Q: What does r²SCAN molecular dynamics give for one impact of a neutral 35 eV Ar atom on bare Si(100)-p(2×2) surface with asymmetric dimers (θ = 0°, impact point 0.1 Å from the centre of the largest gap among the topmost atoms, trajectory 2.00 Å from Si 1.4 Å beneath the top and 0.10 Å from Si 2.7 Å beneath the top, T = 0 K) (remark: the slab is thin for this impact; one trajectory, not a mean)?
A: The Ar projectile depth at deepest penetration (from the topmost host atom, positive downward) is 3.38 angstrom.

Q: What does DFT (r2SCAN) give for interstitial H near the interface of ZrO2/SiO2 on Si(001) (1.6 Å into the amorphous ZrO2 from interface 3, the second interface of SiO2 with ZrO2, bonded to 1 O at charge +1, bonded to 2 Zr at charge -1, Fermi level at the VBM of Si, against H2 molecules) (remark: one site in one model; not checked against measurements)?
A: The E_form(q = +1) is 0.30 eV.

Q: What does HSE06-D3(BJ)//r²SCAN+rVV10 give for the reaction O-H* + SiH3(NiPr2) → O-SiH3* + HNiPr2 (first ligand exchange) on hydroxylated β-Ga2O3(010), with 5.8 terminal OH and 5.8 bridging OH per nm² (1.37 nm² cell) (remark: r2SCAN+rVV10 missed its lab check on barriers; other bonds change too)?
A: The E(TS) − E(adsorbed reactants) is 0.44 eV, the barrier height measured from the separated reactants is -0.38 eV, the reverse barrier height measured from the adsorbed product state is 0.86 eV and the effective barrier with desorption included (largest climb from any state to a later one along the reaction path) is 0.53 eV.

Task: estimate the r²SCAN+rVV10 result for wurtzite Al0.75Sc0.25N with Ca on 8.33% of the cation sites and Ti on 8.33% of the cation sites (stress-free, one quasi-random Al28Sc12Ti4Ca4N48 cell, uniform polarization reversal through the layered hexagonal structure) (remark: not checked against measurements).
Answer: polarisation switching barrier 86.5 meV per formula unit, energy offset of the reversed-polarization state from the starting state, without dopant migration 19.1 meV per formula unit and Ps along c (ΔP/2) 106.5 μC/cm2

Q: What does r²SCAN on HSE06 geometries give for La on Zr's site next to Ta on Zr's site in monoclinic ZrO2 (P21/c) (charge -1, spin 1/2, about C1 symmetry, nucleus: Ta with 7 O at 1.99 to 2.25 Å, part of the defect and with the most spin)?
A: The Voronoi spin population of the atom is 0.581 electrons.

Q: What does rev-vdW-DF2 give for the reaction Al(dmap)(CH3)2* → Al(dmap)(CH3)* + CH3* on Al/Cu-terminated η2-CuAl(001) (axes b < c < a) (dmap: 1-dimethylamino-2-propoxide)?
A: The length of the breaking Al-C bond in the transition state is 2.70 angstrom, the imaginary frequency of the transition state (magnitude, rigid slab) is 59 1/cm, the net adsorbate charge at the transition state from Bader analysis is -0.56 e and the ZPE difference between transition state and initial state is -0.01 eV.

Task: estimate the rev-vdW-DF2 result for the reaction CF2O* → CFO* + F* on Rh(100) (remark: this method missed its lab check).
Answer: transition-state energy relative to the adsorbed reactant 0.12 eV and TS energy vs. gas-phase reactant -0.63 eV

Task: estimate the DD-RSH-CAM result for interstitial C in InAl3As4 (P-43m) (an ordered alloy) (remark: a lower state may be missing; this method missed its lab check).
Answer: highest thermodynamically stable charge state 1 e